Simulation summary

isolated slab with 8 metal-atom layers built from bulk ferroelectric Pca21 Hf0.5Zr0.5O2 in the (101) orientation, polar axis c, Hf and Zr in alternate planes, with 3 × (O added as a peroxide) on each face per 37 Å² cell by r²SCAN on r²SCAN+rVV10 geometries (remark: not checked against measurements; includes the effect of the field from its faces' net charge; the bare film is only metastable) -> E_ads per O bound as peroxide (vs. bare film + O2, negative if favorable) 0.287 eV